rev-vdW-DF2 gives the reaction SiH2I2* → SiHI2* + H* on Si-terminated PtSi(011) (axes b < a < c) precovered with 10.1 F per nm² (1.58 nm² cell) (remark: this method missed its lab check on clean surfaces' barriers; the layer has a lower arrangement that the search missed; the surface itself rearranges; counts from the reactant's rearranged layer; the top may be too high, as its layer is in a higher form than the reactant's; may include a further rebuilding of the surface; it binds differently on the clean surface) an energy of the transition state less that on the clean surface, both relative to the gas of 0.14 eV.
HSE06 gives a defect pair of Be at the Ga position and Ca at the Ga position in wurtzite GaN (charge -1, spin 1/2, about C1 symmetry, nucleus: Ga with 4 N at 1.94 to 1.96 Å, 4.46 Å from the atom with the most spin) a net spin on the atom (in its Voronoi cell) of 0.010 electrons, a net s spin on the atom (in its PAW sphere) of 0.002 electrons, a net p spin on the atom (in its PAW sphere) of 0.009 electrons and a net d spin on the atom (in its PAW sphere) of 0.002 electrons.
ωB97X-D3(BJ) predicts that the reactant complex of the gas-phase protolysis Ir(acac)(cod) + (CH3)3CNH2 → Ir((CH3)3CNH)(cod) + Hacac (singlet; Hacac: acetylacetone (enol), acac: acetylacetonate, cod: 1,5-cyclooctadiene) has a Ir-O distance (bond that the reaction breaks) of 2.07 Å, a Ir-O Mayer bond order (bond that the reaction breaks) of 0.68, a H-N distance (bond that the reaction breaks) of 1.02 Å, a H-N Mayer bond order (bond that the reaction breaks) of 0.93, a Ir-N distance (bond that the reaction forms) of 2.32 Å and a Ir-N Mayer bond order (bond that the reaction forms) of 0.26.
r²SCAN predicts that an O atom (bonded to 4 Zn; 3.84 Å from the defect) at an O vacancy (charge +2; the missing O was bonded to 4 Zn; nearest metals Zn at 2.3 Å, Zn at 2.4 Å, Zn at 2.6 Å, Zn at 3.3 Å and Zn at 3.4 Å) in amorphous Ga-Zn oxide (Ga:Zn = 1:5) (remark: not checked against measurements; a learned potential made the glass; without the cell's charged background, about 0.2 eV higher per unit of positive charge; with the core hole its sign may differ) has an initial-state O 1s binding-energy shift (relative to its element's mean in the defect-free film) of 0.65 eV and an initial-state O 1s binding-energy shift (relative to the same atom without the defect) of 0.08 eV.